First-principles data

c-HfO2 (110) slab in vacuum (Fm-3m, 5 cation layers), bare slab, symmetry preserved
functional: one-shot HSE06 on r2SCAN+rVV10 orbitals and geometries
remark: this method missed its lab check; keeps its phase only while its symmetry is held; the k-mesh can miss a band edge
ionisation energy (from the bulk band edge, mean of both faces): 6.30 eV

polar o-phase (Pca21) ZrO2 (100) film with 6 layers of metal ions and vacuum on both sides, polar axis: c, adsorbed HF: 2 per face, cell area: 26 Å²
functional: r2SCAN+rVV10
remark: the same calculation in HSE06 missed its lab check; sensitive to the arrangement of H; the k-mesh can miss a band edge
ionisation energy (from the bulk band edge, mean of both faces): 7.61 eV

freestanding (001)-oriented antipolar Pbca Hf0.5Zr0.5O2 thin film with a thickness of 6 cation layers, Miller indices referred to a 10.0 × 5.2 × 5.1 Å cell, alternating Hf and Zr planes, clean surface
functional: one-shot HSE06 on r2SCAN+rVV10 orbitals and geometries
remark: not checked against measurements; the k-mesh can miss a band edge
ionisation energy (mean of both faces): 7.84 eV
electron affinity (mean of both faces): 2.71 eV
computed band gap (counting any surface states): 5.12 eV

a free-standing (01-12) film of 10 cation layers cut from α (corundum, R-3c) Al2O3, indexed on a 4.8 × 4.8 × 13.0 Å cell, bare
functional: one-shot HSE06 on r2SCAN+rVV10 orbitals and geometries
remark: this method missed its lab check; the k-mesh can miss a band edge
ionisation energy (from the bulk band edge, mean of both faces): 8.14 eV

isolated slab with 6 metal-atom layers built from bulk P21/c HfO2 in the (-111) orientation, bare, doped with 1 Al for Hf and 1 F for O per 44 Å² cell, dopants in the second cation layer
functional: one-shot HSE06 on r2SCAN+rVV10 orbitals and geometries
remark: not checked against measurements; the k-mesh can miss a band edge
ionisation energy (face near the dopants): 7.64 eV
ionisation energy (far face): 7.60 eV
electron affinity (face near the dopants): 2.23 eV
electron affinity (far face): 2.18 eV
computed band gap (counting any surface states): 5.41 eV

isolated slab with 6 metal-atom layers built from bulk P21/c HfO2 in the (-111) orientation, bare, doped with 1 La for Hf and 1 F for O per 44 Å² cell, dopants in the outermost cation layer
functional: r2SCAN+rVV10
remark: not checked against measurements; the k-mesh can miss a band edge
ionisation energy (face near the dopants): 5.85 eV
ionisation energy (far face): 6.84 eV
electron affinity (face near the dopants): 1.69 eV
electron affinity (far face): 2.69 eV
computed band gap (counting any surface states): 4.16 eV

a free-standing (-111) film of 6 cation layers cut from monoclinic (P21/c) Hf0.5Zr0.5O2, Hf and Zr in alternate planes, bare, doped with 1 Si for Hf per 44 Å² cell, dopants in the outermost cation layer
functional: one-shot HSE06 on r2SCAN+rVV10 orbitals and geometries
remark: not checked against measurements; the k-mesh can miss a band edge
ionisation energy (face near the dopants): 8.29 eV
ionisation energy (far face): 7.58 eV
electron affinity (face near the dopants): 3.12 eV
electron affinity (far face): 2.41 eV
computed band gap (counting any surface states): 5.17 eV

a free-standing (100) film of 6 cation layers cut from brookite (Pbca) TiO2, indexed on a 9.2 × 5.4 × 5.1 Å cell, with 1 NH3 taken up on each face per 28 Å² cell
functional: HSE06 on r2SCAN+rVV10 geometries
remark: this method missed its lab check; sensitive to the arrangement of H; the k-mesh can miss a band edge
ionisation energy (from the bulk band edge, mean of both faces): 6.86 eV

unsupported w-GaN(10-10) film (P6_3mc, 6 cation layers), 2×1 slab, coverage of 2 NH3 per 33 Å² on each face
functional: r2SCAN+rVV10
remark: the same calculation in HSE06 missed its lab check; sensitive to the arrangement of H; the k-mesh can miss a band edge
ionisation energy (from the bulk band edge, mean of both faces): 5.33 eV